| compound | space group | method | result |
|---|---|---|---|
| AlGaZn2Zr2 | No. 187 | optPBE-vdW | volume per atom 17.7 Å³/atom |
| Al3RhTa2 | No. 194 | PBEsol | bulk elastic modulus 188 GPa |
| AsI3Zn3 | No. 6 | HSE06 | theoretical bandgap energy 2.47 eV |
| Ba3CaTa2O9 | P-3m1 | GAM | volume per atom 15.3 Å³/atom |